First-principles data

We ran DFT-r2SCAN on V_O + F near the interface of a-Al2O3 on a-InGaZn4O7 (in the amorphous Al2O3, 5.2 Å away from interface 1) (remark: one site in one model; a nearby site is lower; a lower state of another sort isn't counted; includes a wider rearrangement of the stack; a lower structure may be missing; not checked against measurements) and found that its binding energy relative to interstitial F 3.7 Å into amorphous Al2O3, bound positive, Fermi level at the amorphous InGaZn4O7 valence band edge is 1.46 eV, its Eb(F) referenced to F interstitial 3.7 Å inside a-Al2O3, bound > 0, EF = midgap of a-InGaZn4O7 is 1.46 eV and its binding energy (positive if bound) relative to interstitial F 3.7 Å into the amorphous Al2O3, Fermi level at the CBM of amorphous InGaZn4O7 is 1.46 eV.